First-principles data

Bi1 Cl6 Co1 Rb1 in P312, No. 149; DFT-r2SCAN; formation energy: -1.37 eV per atom
As1 Cr3 Cu2 S8 in R-3m, No. 166; PBEsol+DMFT; largest lasting moment of a d shell in the paramagnet: 2.876 μB; largest instantaneous moment of a d shell: 3.153 μB
Sn3Ge2 in Cm, Si substituting for Ge (next to 4 Ge and 4 Sn), 25% Si; DFT-r2SCAN; density of states within about 0.4 eV of the Fermi level: 0.410 states/eV per atom
Al2 Co2 Ti1 in I4/mmm, No. 139, neutral antisite aluminum on the cobalt sublattice, supercell of 25 atoms; DFT-r2SCAN; density of states within about 0.4 eV of the Fermi level: 0.725 states/eV per atom; spin polarisation near the Fermi level: -36.34 %; net spin moment of the cell: 14.16 μB; largest spin moment on one atom: 1.717 μB
Al4 Co1 Ir1 Rh2 in R-3m, No. 166, (10-10) facet, thickness t = 6.0 Å; DFT-r2SCAN; mean distance to the nearest neighbour: 2.469 Å; distance between the film's outermost nuclei: 4.848 Å; shortest distance between two atoms: 2.392 Å
Cl4 Ge1 Mn1 in C2/m, No. 12; MS0; hole mass (harmonic mean over directions): 1.540 m_e; largest spin moment on one atom: 4.553 μB
Cd1 S2 Te2 Zn3 in P3m1, No. 156, (11-20) facet, thickness t = 4.1 Å; MGGAC; ionization potential: 6.31 eV
Si6 Ta1 Ti2 in C222, No. 21, niobium dopant on a tantalum site, on 1 of 4 sublattice sites; rev-vdW-DF2 (remark: doubtful: it includes the strain energy of another functional's geometry); substitution energy: -0.18 eV
LiYS2 in I41/amd, (101) surface, 9.7 Å film; DFT-PBEsol; electron affinity: 3.56 eV
Ge6 Mo2 Ti1 in C222, No. 21; DFT-r2SCAN; density of states within about 0.4 eV of the Fermi level: 0.371 states/eV per atom
As2 O8 Zn3 in P-1, No. 2; DFT-PBEsol; mean electronic relative permittivity: 3.773; long-wavelength refractive index (mean over directions): 1.942
Al10 Cu1 Mo4 Ni1 in Pmmm, No. 47, neutral molybdenum vacancy defect (site 2 of 3), supercell of 32 atoms; HISS; density of states within about 0.4 eV of the Fermi level: 0.161 states/eV per atom